Simulation summary

When a Co7Al3(3 1 0) slab (#12) is calculated with r2SCAN meta-GGA, the surface energy is 2.46 J m⁻².